DFT results

With r2SCAN molecular dynamics, we obtain for the recoil ejection of HfCl from the surface of amorphous HfO2 with 6.7 OH per nm², then modified (added HCl: 0.8 per nm²) (outward normal recoil of the entire HfCl group, E = 20.41 eV (6 Hf-O bonds to the substrate, Hf depth 3.26 Å from the topmost atom), 1.19 nm² lateral cell, 0 K, 1 trajectory, ejected fragment = kicked atoms + ligands carried along − any that split off) (remark: may be off, as the trajectory didn't conserve energy well; a learned potential made the glass) an upward displacement of the departing fragment at t = 125.8 fs of 3.50 Å, an upward displacement of the departing fragment at t = 154.3 fs of 4.02 Å, an upward displacement of the departing fragment at t = 182.8 fs of 4.52 Å, an upward displacement of the departing fragment at t = 212.8 fs of 5.00 Å, an upward displacement of the departing fragment at t = 245.8 fs of 5.51 Å and an upward displacement of the departing fragment at t = 283.3 fs of 6.01 Å.
With r2SCAN on HSE06 geometries, we obtain for Al on Si's site next to interstitial H in HfSiO4 in I41/amd (charge +1, spin 1/2, about C1 symmetry, nucleus: O with 1 Si at 1.63 Å and 2 Hf at 2.11 to 2.31 Å, 2.83 Å from the atom with the most spin) (remark: in a test radical the isotropic part was over 25% off the all-electron value) an a_iso(¹⁷O) of -4.78 MHz and a ¹⁷O anisotropic HFCC A_aniso (A∥ = A_iso + 2A_aniso) of -5.77 MHz.
With LAK ΔSCF on r2SCAN geometries, we obtain for amorphous In-Zn mixed oxide with a molar In-to-Zn ratio of 1:2 (non-defective cell, melt-quench realization 3) (remark: such values missed their lab check; a learned potential made the glass) a change in the mean O 1s − In 3d binding energy difference relative to crystalline In2O3 of -0.06 eV and a change in the mean O 1s − Zn 2p binding energy difference relative to crystalline ZnO of -0.48 eV.
Calculations on an O atom (bonded to 1 Ga and 2 Zn; 3.15 Å from the defect) at interstitial H (charge -1; as a hydroxyl; nearest metals Ga at 2.5 Å, Zn at 2.6 Å, Zn at 2.7 Å, Zn at 2.8 Å and Ga at 2.8 Å) in amorphous Ga-Zn mixed oxide with a molar Ga-to-Zn ratio of 1:2 with HSE06 on r2SCAN geometries (remark: such values missed their lab check; a learned potential made the glass; metals trap two of the electrons, and in HSE06 such forms are almost never as stable as charge +1) yield a ¹⁷O QCC (C_Q) of 4.52 MHz.
With HSE06, we obtain for hafnium-site manganese in ZrHfO4 in Pc (polar orthorhombic phase, Hf and Zr in alternate (001) planes, charge +1, spin 2, about C1 symmetry, nucleus: Mn with 6 O at 1.87 to 1.99 Å, part of the defect and with the most spin) (remark: a state with opposed spins is lower; the ground state is unsure) a site spin magnetisation (Voronoi-cell integration) of 2.982 electrons, a s-orbital spin population in the atom's PAW sphere of 0.015 electrons, a p-projected spin magnetization within the atom's PAW sphere of 0.028 electrons and a d contribution to the site's PAW-sphere spin magnetisation of 2.935 electrons.
Calculations on a surface In atom (bonded to 5 O, and to N of the adsorbate; 0.9 Å below the adsorbate-free surface's top heavy atom; one of 2 alike) beside intact adsorbed Hf(NEtMe)4 on bare bixbyite In2O3(111) (coverage 0.56 per nm²) with r2SCAN+rVV10 yield an In-O bond length (min) of 2.14 Å, a longest In-O bond distance of 2.31 Å and an indium–nitrogen bond distance to the adsorbate of 2.31 Å.
With HSE06 on r2SCAN geometries, we obtain for a hydroxyl's O at interstitial H (charge -1; with two electrons trapped on metals) in amorphous indium gallium zinc oxide with an atomic ratio of In:Ga:Zn = 1:4:1 (remark: such values missed their lab check; a learned potential made the glass; some sites may ionize in a larger cell; some sites aren't minima in HSE06; most sites include a lasting rearrangement of the glass; most sites are probably less stable than at charge +1) a mean abs(C_Q) of ¹⁷O over 34 sites of 5.81 MHz, a ¹⁷O C_Q magnitude (min of 34 sites) of 2.18 MHz, a ¹⁷O NMR quadrupolar coupling magnitude abs(C_Q), highest of 34 sites of 7.70 MHz, a 1σ scatter of absolute ¹⁷O C_Q values over 34 sites of 1.25 MHz, a mean absolute value of C_Q(O-17) over the 7 sites bonded to 2 Ga of 6.59 MHz and an average absolute ¹⁷O quadrupole coupling constant C_Q for the 7 sites where O is bonded to 1 In and 1 Ga of 6.14 MHz.
With rev-vdW-DF2, we obtain for solid Mg(thf)(C5H5)2 (C2/c molecular crystal with 2 formula units in the primitive unit cell) (remark: this method missed its lab check on differences between like compounds; probably too high, as the crystal has no thermal expansion or disorder; a very soft mode may overstate the entropy and pressure) a solid-to-vapor entropy change at 1 bar and 298 K of 260 J/(mol K).
With PBE0-D3(BJ)/SMD//B3LYP-D4, we obtain for the wet-etch step in which HF in water breaks the Sc-O bond of the Sc2O3 cluster model ScF2(H2O)-OSc(OH)2(H2O) (3 added explicit waters, c(etchant) = 1 mol/L, via initial addition of the new group to the metal) (remark: this method missed its lab check; the metal has fewer neighbors than in many solids, so may react far more easily than its film; the metal may hold too few waters; ωB97M-V's barriers on metals are below measured ones; forms with a further bridge, which can be much lower, were left out) a Gibbs energy of activation at 25 °C taken as the largest increase from the reactants or any preceding minimum of 35.8 kJ/mol and a lg(k/s⁻¹) per bond from Eyring theory at 25 °C and c(etchant) = 1 mol/L of 6.5.
With r²SCAN, we obtain for gallium-site tantalum in GaAs (net charge +2 e) an on-site IFC of Ta (isotropic) of 17.4 eV/Å².
With PBE0-D3(BJ)//ωB97X-D3(BJ), we obtain for the gas-phase dissociative electron attachment e⁻ + TiPh(OMe)3 → Ti(OMe)3 + Ph⁻ (remark: not checked against measurements) a thermochemical threshold at 0 K of 1.85 eV.
Calculations on an O atom (neighbours Ga at 1.88 Å (which has 4 O), In at 2.03 Å (5 O), In at 2.11 Å (3 O); 3.15 Å from the defect) at an O vacancy (charge 0; the missing O was bonded to 1 In and 2 Ga; nearest metals In at 1.6 Å, Ga at 1.6 Å, Ga at 2.5 Å, Ga at 3.3 Å and Ga at 3.6 Å) in amorphous InGaZnO4 of low density (4.75 g/cm³) (1 eV broadening, energy scale calibrated to ZnO's measured peak) with r2SCAN with half a core hole (remark: not checked against measurements; a learned potential made the glass; includes a lasting rearrangement of the glass) yield a peak absorption cross section at the oxygen K edge (1st peak out of 4) of 0.91 Mb, an absolute height of the 2nd of 4 peaks in the oxygen K-edge absorption spectrum of 1.34 Mb, an absolute height of the 3rd of 4 oxygen K-edge absorption peaks of 0.58 Mb and an O K-edge absorption cross section at the 4th of 4 peaks of 0.58 Mb.
Calculations on silicon-site platinum in 4H-SiC (4H polytype, charge +1, spin 1/2, on the hexagonal site of Si, about Cs symmetry, nucleus: C with 3 Si at 1.88 to 1.91 Å and 1 Pt at 2.01 Å, 2.01 Å from the atom with the most spin, mean of 2 alike) with HSE06 yield a principal ¹³C hyperfine coupling constant of smallest magnitude of -3.57 MHz, a principal ¹³C hyperfine coupling constant of intermediate magnitude of -4.83 MHz, a largest-magnitude principal value of the ¹³C hyperfine tensor of 20.0 MHz and a core polarisation term of the ¹³C isotropic HFCC of -7.62 MHz.
Calculations on SiH3CH3 adsorbed on the Si-terminated Mo3Si(110) surface precovered with 17.7 Si atoms/nm² (slab cell with a surface area of 1.35 nm²) with rev-vdW-DF2 (remark: the search may have missed a lower arrangement of the layer) yield a C-H bond length of the adsorbed species of 1.10 Å, a C-Si bond length of the adsorbed species of 1.88 Å and a Si-H bond length of the adsorbed species of 1.50 Å.
With r2SCAN + T-matrix and Boltzmann transport, we obtain for boron-site iron in BN in F-43m (charge state -1, 4 unpaired electrons, free-carrier scattering neglected, defect concentration 1 × 10²⁰ cm⁻³) (remark: this method missed its lab check on dopants that give free carriers; the defect's scattering is probably a little low; leaves out scattering by the defect's spin or reorientation) a LTC at 300 K with a 20 nm boundary MFP of 55.1 W/m·K, a LTC at 300 K with a 100 nm boundary MFP of 130 W/m·K and a LTC at 300 K with a 1000 nm boundary MFP of 217 W/m·K.
Calculations on a single Ru atom adsorbed at an A-type, square-microfaceted step of Hf(0001) with GGA-PBEsol (remark: the same calculation in r2SCAN+rVV10 missed its lab check on barriers) yield a diffusion barrier for hops on the terrace above the step of 0.411 eV, an edge-diffusion activation barrier at the lower step edge (hop mechanism) of 0.875 eV, a step-descent barrier by hopping, from the upper step edge of 0.529 eV, an Ehrlich-Schwoebel (ES) barrier, hopping mechanism, as descent saddle minus terrace saddle of -0.040 eV, an exchange barrier for interlayer transport down the step, measured from the upper-edge site of 0.418 eV and a saddle-point energy for step descent by exchange relative to the terrace-diffusion saddle point of -0.151 eV.
Calculations on non-polar orthorhombic (Pbcn) Hf0.5Zr0.5O2 with Ti on 12.5% of the cation sites (clamped to the polar phase's (111) plane at +2% biaxial strain, in its own lowest orientation, one quasi-random Hf14Zr14Ti4O64 cell) with HSE06 on r2SCAN+rVV10 geometries (remark: not checked against measurements) yield a calculated band gap (counting any defect levels) of 5.00 eV.
Calculations on a Ga atom (bonded to 4 O at 1.82 to 1.87 Å) in amorphous Ga-Zn mixed oxide with a molar Ga-to-Zn ratio of 1:1 (non-defective cell, melt-quench realization 7) with LAK on r2SCAN geometries (remark: such values missed their lab check; a learned potential made the glass) yield a quadrupole interaction constant C_Q of the ⁷¹Ga nucleus of 8.8 MHz.
Calculations on CF2 on fluorinated hexagonal-phase La2O3(0001) with F at a surface density of 15.0 nm⁻² (non-dissociative adsorption, θ = 0.83 nm⁻²) with r2SCAN+rVV10 (remark: one of several forms of this termination; the surface is metastable, as it has a lower form) yield a Bader charge on the adsorbate (net, positive for electron loss) of 0.03 e and a vacuum-level change caused by the adsorbate of -0.23 eV.
With r2SCAN ΔSCF on r2SCAN+rVV10 geometries, we obtain for a C atom (bonded to 3 H and C; one of 8 alike) of intact adsorbed Ta(NtBu)(NEt2)3 on bare C54-TiSi2(001) (coverage 0.64 per nm²) (remark: not checked against measurements; the thin slab distorts; the surface is metastable, as it has a lower form; partly dissociated, with a bond stretched by over 18%; at best metastable, as a reacted form is lower; a bond of the surface opens; the hole is probably overscreened in this small cell; a charge-transfer final state, so the main line may lie higher) a core-level C 1s binding-energy shift (relative to C bonded to 3 H and C in gaseous Ta(NtBu)(NEt2)3, a mean over 8 such atoms, after adding the adsorbate-free surface's work function) of -0.61 eV and a final-state (screening) part of the C 1s shift (relative to C bonded to 3 H and C in gaseous Ta(NtBu)(NEt2)3, a mean over 8 such atoms, after adding the adsorbate-free surface's work function) of -1.35 eV.
With r²SCAN, we obtain for Sc- and Mo-codoped o-Hf0.5Zr0.5O2 (Pca2₁), Sc at 12.5% and Mo at 6.25% of the cation sublattice (fully relaxed Hf13Zr13Sc4Mo2O64 supercell, one special quasi-random structure) (remark: not checked against measurements) an a of 5.276 Å, a cell parameter b of 5.037 Å and a lattice parameter c of 5.069 Å.
Calculations on the band of the antisymmetric N-H stretch of NH2 bonded to Si (4 modes per cell) at the reacting site before the step N-H* + HfCl4 → N-HfCl3* + HCl on Si(100)-(2×1) surface made up of H–Si–Si–NH2 dimers with all NH2 groups on one side of the row (1.2 nm² per periodic cell) with r2SCAN+rVV10 (remark: not checked against measurements) yield an IIR per cell (E ⊥ surface) of 3.9 km/mol.
Calculations on an N atom (in C6H18N3Sn; bonded to 2 C and Sn, and to Si of the surface) of reacted Sn(NMe2)4 (split into C6H18N3Sn (on Ge and Si) and C2H6N (on Si)) on bare Si0.5Ge0.5(100), with buckled dimers (p(2×2)) (coverage 0.82 per nm²) with HSE06 ΔSCF on r2SCAN+rVV10 geometries (remark: not checked against measurements; one random arrangement of the alloy; other products may be lower) yield a N 1s core-level shift relative to N bonded to 2 C and Sn in gas-phase Sn(NMe2)4 of 0.85 eV.
With r²SCAN, we obtain for the Si vacancy-4H complex in the near-interface region of SiO2 on strained Si0.75Ge0.25(001) matched to Si (3.5 Å deep in Si0.75Ge0.25, measured from interface 1) (remark: one site in one model; this method missed its lab check) a Ge–H interatomic distance, q = 0 of 1.511 Å, a harmonic Ge-H stretch wavenumber, charge state 0 of 2208 cm-1, an anharmonic Ge-H stretch wavenumber, charge state 0 of 2136 cm-1, a harmonic Ge-D stretch wavenumber at charge state 0 of 1572 cm-1 and an anharmonic Ge-deuterium stretching vibrational frequency in the 0 charge state of 1536 cm-1.